First-principles data

crystal, space group, system, method, remark, result
CrFe4Rh, No. 216, (001) plane strained biaxially by +0.75%, PBEsol, doubtful, "energy relative to the unstrained cell 1.404 meV/atom; mean in-plane stress, positive in tension 2.637 GPa"
Gd2S3-type yttrium(III) oxide, -, uniaxially strained by -2% along [010], PBEsol, -, "energy relative to the unstrained cell 4.988 meV/atom; uniaxial stress, positive in tension -6.271 GPa"